Computed values

Calculations on MnP-type nickel monogermanide(110) (4.3 Å film) with GGA-PBEsol yield a surface energy of 1.58 J/m². Calculations on cubic Fr2PdH6(110) (Fm-3m) (9.6 Å film) with PET-MAD-S 1.6 (machine-learned potential) yield a surface energy of 0.17 J/m². Calculations on rhombohedral La4Zn3Ga(11-20) (R-3m) (7.8 Å film) with HISS (remark: doubtful: it includes the strain energy of another functional's geometry) yield a surface energy of 0.83 J/m². Calculations on tetragonal Zn2GeTe4(101) (I-42m) (21.3 Å film) with HSE06 hybrid DFT yield a surface energy of 0.22 J/m². Calculations on monoclinic GaAl4As2Sb3(010) (Cm) (6.3 Å film) with HSE06 hybrid DFT yield a surface energy of 0.69 J/m². With HSE06 hybrid DFT, we obtain for the (110) surface of Ru3B (Cmcm) (5.3 Å film) (remark: doubtful: it includes the strain energy of another functional's geometry) a surface energy of 3.64 J/m². Calculations on monoclinic CuInGa3(010) (P2_1/m) (3.9 Å film) with DFT-LDA (remark: doubtful: it includes the strain energy of another functional's geometry) yield a surface energy of 0.85 J/m². With SevenNet-0 (machine-learned potential), we obtain for rhombohedral Ti2Ru3Sb2(11-20) (R3m) (4.4 Å film) a surface energy of 1.02 J/m². Calculations on monoclinic LaGa3(001) (C2/m) (6.9 Å film) with HSE06 hybrid DFT (remark: doubtful: it includes the strain energy of another functional's geometry) yield a surface energy of 1.07 J/m². With EAM (force field), we obtain for rhombohedral Pt2AuCu(11-20) (R-3m) (12.4 Å film) a surface energy of 1.92 J/m². With PET-MAD-S 1.6+D3(BJ) (machine-learned potential), we obtain for cubic TaOsSb(110) (F-43m) (8.7 Å film) a surface energy of 2.48 J/m². Calculations on hexagonal Ti4SnC2P(11-20) (P-6m2) (6.3 Å film) with GGA-PBEsol yield a surface energy of 2.46 J/m².